DFT results

PET-OMAD-S (machine-learned potential) run on TaW2 (Fmmm), (100) surface, 6.4 Å film finished: surface energy σ = 3.88 J/m2
r2SCAN+rVV10 run on GeBiSbTe4 (R3m), 2D form, 1 layer (remark: doubtful: it includes the strain energy of another functional's geometry) finished: ΔHf = -0.10 eV per atom